Calculated properties

compound; space group; theory; remark; mixing energy relative to CsBr2 and CsI2 in the C2/m structure [meV per atom]
Cs2IBr3; Cm; CAM-B3LYP; doubtful: the cell and its end members may not have kept one structure; -53.08